First-principles data

Calculations on monoclinic Ga6PdMg in #12 with DFT (r2SCAN) yield a unscreened plasma energy of free electrons of 6.83 eV, a least unscreened plasma energy over polarisations of 6.23 eV, a lowest plasmon of 13.60 eV, a plasmonic quality −ε1/ε2 at 633 nm of 0.86, a sunlight absorbed by an opaque piece of 21 % and a daylight through a 10 nm film of 12 %.
Calculations on cubic AgPtMg2 in #225 with DFT (r2SCAN) yield a unscreened plasma energy of free electrons of 7.75 eV, a lowest plasmon of 14.23 eV, a plasmonic quality −ε1/ε2 at 633 nm of 2.1, a sunlight absorbed by an opaque piece of 21 %, a daylight through a 10 nm film of 40 % and a mean interband ε2 from 800 to 2500 nm of 31.
With DFT (r2SCAN), we obtain for monoclinic Mo2Er2C3 in #12 a unscreened plasma energy of free electrons of 3.06 eV, a least unscreened plasma energy over polarisations of 2.41 eV, a lowest plasmon of 18.19 eV, a plasmonic quality −ε1/ε2 at 633 nm of 0.05, a sunlight absorbed by an opaque piece of 48 % and a daylight through a 10 nm film of 33 %.
Calculations on monoclinic AgCu3 in #12 with DFT (r2SCAN) yield a unscreened plasma energy of free electrons of 8.65 eV, a least unscreened plasma energy over polarisations of 8.49 eV, a plasmonic quality −ε1/ε2 at 633 nm of 1.7, a sunlight absorbed by an opaque piece of 18 %, a daylight through a 10 nm film of 44 % and a width of hyperbolic range of 0.00 eV.
Calculations on tetragonal AlFe2Ge in #123 with DFT (r2SCAN) yield a unscreened plasma energy of free electrons of 4.40 eV, a least unscreened plasma energy over polarisations of 4.28 eV, a lowest plasmon of 20.30 eV, a plasmonic quality −ε1/ε2 at 633 nm of 0.02, a sunlight absorbed by an opaque piece of 48 % and a daylight through a 10 nm film of 32 %.
With DFT (r2SCAN), we obtain for LaNiSi in I41md a unscreened plasma energy of free electrons of 2.73 eV, a least unscreened plasma energy over polarisations of 2.27 eV, a lowest plasmon of 13.83 eV, a plasmonic quality −ε1/ε2 at 633 nm of 0.20, a sunlight absorbed by an opaque piece of 45 % and a daylight through a 10 nm film of 33 %.
With DFT (r2SCAN), we obtain for orthorhombic Zn3Rh2Ba in #63 a unscreened plasma energy of free electrons of 2.51 eV, a least unscreened plasma energy over polarisations of 1.79 eV, a lowest plasmon of 10.20 eV, a plasmonic quality −ε1/ε2 at 633 nm of 0.35, a sunlight absorbed by an opaque piece of 41 % and a daylight through a 10 nm film of 31 %.
With DFT (r2SCAN), we obtain for tetragonal AgPdSrAs2 in #129 a unscreened plasma energy of free electrons of 3.68 eV, a least unscreened plasma energy over polarisations of 2.49 eV, a lowest plasmon of 12.43 eV, a plasmonic quality −ε1/ε2 at 633 nm of 0.55, a sunlight absorbed by an opaque piece of 46 % and a daylight through a 10 nm film of 57 %.
With DFT (r2SCAN), we obtain for cubic Ni4YLa in #216 a unscreened plasma energy of free electrons of 2.90 eV, a lowest plasmon of 12.89 eV, a sunlight absorbed by an opaque piece of 38 %, a daylight through a 10 nm film of 17 % and a mean interband ε2 from 800 to 2500 nm of 55.
Calculations on orthorhombic AgRu5Sc6 in #71 with DFT (r2SCAN) yield a unscreened plasma energy of free electrons of 5.25 eV, a least unscreened plasma energy over polarisations of 5.10 eV, a lowest plasmon of 10.89 eV, a sunlight absorbed by an opaque piece of 42 %, a daylight through a 10 nm film of 33 % and a width of hyperbolic range of 0.00 eV.
Calculations on orthorhombic Mn4MgP2 in #65 with DFT (r2SCAN) yield a unscreened plasma energy of free electrons of 2.10 eV, a least unscreened plasma energy over polarisations of 0.69 eV, a lowest plasmon of 18.12 eV, a sunlight absorbed by an opaque piece of 50 %, a daylight through a 10 nm film of 30 % and a width of hyperbolic range of 0.00 eV.
With r2SCAN+rVV10, we obtain for trigonal La3Sb2Te in #164 a unscreened plasma energy of free electrons of 3.39 eV, a least unscreened plasma energy over polarisations of 3.28 eV, a lowest plasmon of 1.02 eV, a width of clear window above plasmon of 0.39 eV, a sunlight absorbed by an opaque piece of 64 % and a daylight through a 10 nm film of 42 %.